| Formula | Symmetry | Method | Cell volume per atom [Å³/atom] |
|---|---|---|---|
| LaMgO₄Y | I4mm | SCAN | 13 |